{"formula": "Mo₂Ru₅W", "sg": "Fmm2", "xc": "PBEsol", "bulk modulus [GPa]": 319}
{"formula": "NiSi₂TiV₂", "sg": "R-3m", "xc": "PBEsol", "bulk modulus [GPa]": 144}
{"formula": "AlCuHfRh", "sg": "F-43m", "xc": "PBEsol", "bulk modulus [GPa]": 173}
{"formula": "CoFe₁₂Ni₃", "sg": "Pm-3m", "xc": "r2SCAN", "bulk modulus [GPa]": 193}
{"formula": "Ba₂CaO₉ScTi₂", "sg": "P-3m1", "xc": "SevenNet-0 (machine-learned potential)", "bulk modulus [GPa]": 143}
{"formula": "Fr3KBr2Cl2", "sg": "Cmmm", "xc": "r2SCAN", "bulk modulus [GPa]": 13}
{"formula": "GaNaSi", "sg": "P6₃/mmc", "xc": "PBEsol", "bulk modulus [GPa]": 39}
{"formula": "CdMg₃O₈Sn₂", "sg": "Pm", "xc": "PBEsol", "bulk modulus [GPa]": 124}
{"formula": "Hf₂N₆Sc₃Zr", "sg": "C2/m", "xc": "PBEsol", "bulk modulus [GPa]": 243}
{"formula": "CuH₆IrK₂", "sg": "P-3m1", "xc": "MACE-MPA-0 (machine-learned potential)", "bulk modulus [GPa]": 26}
{"formula": "InO₃Si", "sg": "P-31m", "xc": "SevenNet-l3i5 (machine-learned potential)", "bulk modulus [GPa]": 126}
{"formula": "CInZr₃", "sg": "C2/m", "xc": "PET-MAD-S 1.6 (machine-learned potential)", "bulk modulus [GPa]": 106}